When thermal ALD, NiCp(NO)/N2H4, Ni on Ni(111) (doses: 10 Pa for 2 s then 100 Pa for 10 s, with 5 s purges) is calculated with a mean-field microkinetic model on RPBE//rev-vdW-DF2 (worse than guessing on published processes) (remark: this model missed its lab check; the model has no sink for the precursor's carbon, so any that stays limits growth; saturation is unsure, as dense layers rebuild the surface; self-limited growth), the net growth per cycle (GPC) of Ni at 400 °C is 3.2 atoms/nm².